{"compound": "La2ThH6", "space_group": "I4/mmm", "method": "r²SCAN", "formation energy per atom [eV per atom]": -0.7}
{"compound": "BaAu2SiSe4", "space_group": "I222", "method": "r²SCAN", "formation energy per atom [eV per atom]": -0.9}
{"compound": "Li2IrSn", "space_group": "F-43m, no. 216", "method": "r²SCAN+rVV10", "formation energy per atom [eV per atom]": -0.4}
{"compound": "Eu3InO", "space_group": "Pm-3m, no. 221", "method": "r²SCAN", "formation energy per atom [eV per atom]": -1.5}